{"formula": "BaAu6Al", "sg": "R-3m", "xc": "r2SCAN", "colour CIELAB (L*)": 83, "colour CIELAB (a*)": -1, "colour CIELAB (b*)": 6, "colour CIELAB (C*)": 6}